Task: estimate the DFT-HSE06 result for an O-for-P substitution in Ga3AlP4 (space group P-43m) (an ordered alloy, with the pure elements as reservoirs) (remark: not checked against measurements).
Answer: formation energy with Fermi level in mid gap -0.70 eV, most stable charge with Fermi level in mid gap 1 e, formation energy with Fermi level at valence band top (charge +1) -1.84 eV, formation energy with Fermi level at valence band top (charge 0) -0.37 eV and formation energy with Fermi level at valence band top (charge -1) 1.13 eV

Q: What does r2SCAN ΔSCF on r2SCAN+rVV10 geometries give for an N atom (bonded to 2 C and Ta, and to Ru of the surface; one of 2 alike) of intact adsorbed Ta(NtBu)(NEt2)3 on adsorbate-free Ru(0001) (coverage 0.63 per nm²) (remark: not checked against measurements)?
A: The core-level N 1s binding-energy shift (relative to N bonded to 2 C and Ta in gaseous Ta(NtBu)(NEt2)3, after adding the adsorbate-free surface's work function) is 0.27 eV, the initial-state part of the N 1s shift (relative to N bonded to 2 C and Ta in gaseous Ta(NtBu)(NEt2)3, after adding the adsorbate-free surface's work function) is 2.41 eV and the final-state (screening) part of the N 1s shift (relative to N bonded to 2 C and Ta in gaseous Ta(NtBu)(NEt2)3, after adding the adsorbate-free surface's work function) is -2.14 eV.

Q: What does DFT (LDA) give for Y-V co-doped m-HfO2 (P21/c), 3.12 cat% Y and 3.12 cat% V (stress-free, one quasi-random Hf30YVO64 cell) (remark: not checked against measurements)?
A: The calculated band gap (counting any defect levels) is 1.56 eV.

Task: estimate the RPBE on r2SCAN+rVV10 geometries result for a wurtzite Ga0.67Sc0.33N(0001) capacitor with short-circuited Mo(110) electrodes (8 cation planes thick, ordered alloy with zigzag chains of the rarer cation, bcc Mo strained to fit the film, single domain) (remark: the same calculation in r2SCAN+rVV10 missed its lab check; the electrode is strained by up to 5.2%; an interface reacted; includes any change in the interface's bonding).
Answer: change in the electron barrier on polarization switching (pointing away from the electrode minus toward it) -0.10 eV

Task: estimate the LAK on r2SCAN geometries result for an O atom (bonded to 2 In and 2 Ga; 3.84 Å from the defect) at interstitial H (charge +1; as a hydroxyl; nearest metals Ga at 2.3 Å, Zn at 2.3 Å, Ga at 2.4 Å, Ga at 2.5 Å and In at 2.8 Å) in non-crystalline In–Ga–Zn oxide with [In]:[Ga]:[Zn] = 1:4:1 (remark: such values missed their lab check; a learned potential made the glass).
Answer: quadrupole coupling C_Q of ¹⁷O 2.21 MHz

Task: estimate the r2SCAN+rVV10//rev-vdW-DF2 result for the reaction NiCp(NO)(g) + 5/2 SiH2I2(g) → NiSi(s) + cyclo[CH(SiI3)CHCHCHCH](g) + 1/2 SiI2(g) + 1/2 I2(g) + NH3(g) + H2O(g) (remark: this method missed its lab check, putting depositions too far uphill).
Answer: electronic reaction energy -3.40 eV, reaction free energy with each gas at 1 bar (200 °C) -3.25 eV, reaction free energy with each gas at 1 bar (300 °C) -3.29 eV and reaction free energy with each gas at 1 bar (400 °C) -3.34 eV

Q: What does DD-PBE0 give for substitutional Cl on the O site in amorphous Ga-Zn-O (Ga:Zn = 5:1) (remark: a learned potential made the glass; not checked against measurements)?
A: The standard deviation over sites of the Fermi level, counted upwards from the conduction band minimum, at which the ion takes two electrons and parts into a neutral O vacancy and a distant ion (charge +1) is 0.33 eV.

Task: estimate the PBEsol ΔSCF on r2SCAN+rVV10 geometries result for a C atom (in C9H17N2Zr; bonded to H, 2 C and Zr; one of 5 alike) of the adsorbed product of the step ZrCp(NMe2)3 → Zr(C5H5)(NMe2)2* + NMe2* on pristine p(2×2)-reconstructed Ge(100) with buckled dimers (coverage 0.78 per nm²) (remark: its lab check passed, but had no case like this; the product may have lower forms; less sure, as electrons probably drifted into a level that the hole pulls down).
Answer: core-level C 1s binding energy (from the vacuum level of the adsorbate-free surface, calibrated to one measured line) 289.90 eV

Q: What does DFT-HSE06 give for N on O's site next to Zr on Si's site in α-quartz SiO2 (space group P3221) (charge +2, spin 1/2, about C1 symmetry)?
A: The net spin on all the N atoms is 0.61 electrons, the net spin on all the O atoms is 0.37 electrons, the net spin on all the Si atoms is 0.01 electrons and the net spin on all the Zr atoms is 0.01 electrons.

Q: What does r2SCAN on r2SCAN+rVV10 geometries give for a Ti atom (bonded to 4 I, and to Co and 3 Si of the surface) of intact adsorbed TiI4 on bare CoSi2(111), ending in a Si-Co-Si trilayer (coverage 0.91 per nm²) (remark: partly dissociated, with a bond stretched by over 18%; at best metastable, as a reacted form is lower)?
A: The Bader charge of Ti (ground state) is 1.52 e, the Bader charge of Ti (with the core hole, counting its charge) is 1.13 e and the adsorbate's gain of Bader electrons with the core hole (which overstates the charge transfer) is 1.23.

Q: What does r2SCAN+rVV10 with HSE06 band edges give for Pt at an interstitial site in cristobalite-like GeSe2 (space group I-42d) (in the growth that favours it most, with chemical potentials relative to the elements of -1.09 eV for Pt) (remark: a lower state may be missing; not checked against measurements)?
A: The formation energy with Fermi level at valence band top (charge -4) is 10.30 eV and the formation energy with Fermi level in mid gap is 1.89 eV.

Task: estimate the DD-RSH-CAM result for a Sb-for-Zn substitution in MgZnSe2 (space group P-4m2) (an ordered alloy).
Answer: transition level above valence band (0/-1) 2.99 eV and transition level below conduction band (0/-1) 0.76 eV